Relaxed structures from a DFT study of the reaction PH2C(CH3)3(g) → PH2* + C(CH3)3* (dissociative adsorption) at the two atoms of one dimer (bare Si and bare Si) on otherwise Cl-covered Si(001)-2×1

They can include metastable forms and reference structures, such as a clean host or a free molecule. Learned potentials proposed many of the starting structures, and made any amorphous part.

A slab (C4Cl14H43PSi112), relaxed in r2SCAN+rVV10 with the first 64 atoms held:
174
Lattice="15.3748 0 0 0 15.3748 0 0 0 27.5" pbc="T T F"
H 1.922 0.789 6
H 5.766 0.789 6
H 9.609 0.789 6
H 13.453 0.789 6
H 1.922 3.055 6
H 5.766 3.055 6
H 9.609 3.055 6
H 13.453 3.055 6
H 1.922 4.633 6
H 5.766 4.633 6
H 9.609 4.633 6
H 13.453 4.633 6
H 1.922 6.899 6
H 5.766 6.899 6
H 9.609 6.899 6
H 13.453 6.899 6
H 1.922 8.476 6
H 5.766 8.476 6
H 9.609 8.476 6
H 13.453 8.476 6
H 1.922 10.742 6
H 5.766 10.742 6
H 9.609 10.742 6
H 13.453 10.742 6
H 1.922 12.32 6
H 5.766 12.32 6
H 9.609 12.32 6
H 13.453 12.32 6
H 1.922 14.586 6
H 5.766 14.586 6
H 9.609 14.586 6
H 13.453 14.586 6
Si 1.922 1.922 6.968
Si 5.766 1.922 6.968
Si 9.609 1.922 6.968
Si 13.453 1.922 6.968
Si 1.922 5.766 6.968
Si 5.766 5.766 6.968
Si 9.609 5.766 6.968
Si 13.453 5.766 6.968
Si 1.922 9.609 6.968
Si 5.766 9.609 6.968
Si 9.609 9.609 6.968
Si 13.453 9.609 6.968
Si 1.922 13.453 6.968
Si 5.766 13.453 6.968
Si 9.609 13.453 6.968
Si 13.453 13.453 6.968
Si 0 1.922 8.327
Si 3.844 1.922 8.327
Si 7.687 1.922 8.327
Si 11.531 1.922 8.327
Si 0 5.766 8.327
Si 3.844 5.766 8.327
Si 7.687 5.766 8.327
Si 11.531 5.766 8.327
Si 0 9.609 8.327
Si 3.844 9.609 8.327
Si 7.687 9.609 8.327
Si 11.531 9.609 8.327
Si 0 13.453 8.327
Si 3.844 13.453 8.327
Si 7.687 13.453 8.327
Si 11.531 13.453 8.327
Si 3.878 0 9.683
Si 7.662 0 9.683
Si 11.57 0 9.678
Si 15.35 0 9.681
Si 3.88 3.846 9.688
Si 7.654 3.843 9.684
Si 11.554 3.843 9.682
Si 15.34 3.844 9.683
Si 3.879 7.687 9.69
Si 7.659 7.687 9.686
Si 11.553 7.687 9.688
Si 15.341 7.687 9.68
Si 3.88 11.528 9.688
Si 7.654 11.532 9.684
Si 11.554 11.532 9.682
Si 15.34 11.531 9.683
Si 1.927 0 10.964
Si 9.621 0 10.956
Si 1.923 3.843 10.958
Si 9.602 3.848 10.965
Si 1.92 7.688 10.96
Si 9.6 7.687 10.978
Si 1.922 11.533 10.958
Si 9.602 11.525 10.965
Si 5.77 0 11.117
Si 13.46 0 11.112
Si 13.444 3.844 11.112
Si 5.772 3.856 11.133
Si 5.773 7.687 11.13
Si 13.452 7.688 11.112
Si 5.772 11.518 11.133
Si 13.444 11.531 11.112
Si 1.927 1.924 12.285
Si 9.627 1.92 12.275
Si 1.915 5.764 12.28
Si 9.617 5.762 12.3
Si 1.915 9.612 12.279
Si 9.617 9.612 12.3
Si 1.927 13.452 12.285
Si 9.627 13.454 12.275
Si 5.772 1.923 12.514
Si 13.459 1.921 12.505
Si 13.416 5.762 12.502
Si 5.781 9.594 12.55
Si 13.416 9.613 12.502
Si 5.772 13.451 12.514
Si 13.458 13.454 12.505
Si 5.781 5.781 12.55
Si 7.796 1.913 13.748
Si 0.062 5.75 13.733
Si 0.062 9.625 13.732
Si 7.796 13.461 13.748
Si 0.095 1.922 13.762
Si 3.757 1.923 13.768
Si 11.454 1.926 13.765
Si 3.741 5.773 13.773
Si 7.805 5.777 13.821
Si 11.424 5.862 13.781
Si 11.424 9.513 13.781
Si 3.74 9.603 13.771
Si 7.805 9.597 13.822
Si 11.454 13.449 13.765
Si 0.095 13.453 13.762
Si 3.757 13.452 13.768
Si 8.459 3.82 14.947
Si 10.871 3.884 14.936
Si 0.627 7.687 14.923
Si 8.656 7.686 14.947
Si 10.871 11.491 14.936
Si 8.458 11.553 14.948
Si 0.714 0 14.974
Si 3.132 0 14.978
Si 8.416 0 14.971
Si 10.833 0 14.975
Si 0.705 3.849 14.972
Si 3.125 3.847 14.974
Si 3.032 7.689 14.953
Si 0.706 11.526 14.972
Si 3.125 11.529 14.973
Si 11.071 7.687 15.259
Cl 15.254 7.687 16.845
Cl 0.011 0 16.913
Cl 3.831 0.001 16.918
Cl 7.696 -0.001 16.904
Cl 11.526 0 16.917
Cl 7.815 3.729 16.918
Cl 0.011 3.85 16.913
Cl 3.848 3.856 16.912
Cl 11.523 3.904 16.904
Cl 0.012 11.524 16.913
Cl 3.85 11.522 16.911
Cl 11.525 11.472 16.903
Cl 7.81 11.64 16.918
Cl 3.519 7.696 16.964
P 8.479 7.679 17.276
H 5.892 6.291 17.389
H 5.907 9.092 17.407
H 9.291 6.587 17.636
H 9.29 8.769 17.644
C 6.287 6.414 18.398
C 6.302 8.953 18.413
C 7.13 7.677 18.555
H 6.861 5.525 18.652
H 6.889 9.832 18.675
H 5.433 6.475 19.077
H 5.45 8.896 19.094
C 7.844 7.664 19.913
H 8.452 6.768 20.046
H 8.475 8.543 20.052
H 7.083 7.671 20.698
